Simulation summary

Crystal; Space group; System; Method; RPBE adsorption energy of O [eV]
Zr5CuSb3; P63/mcm; (10-10) surface; RPBE; -2.26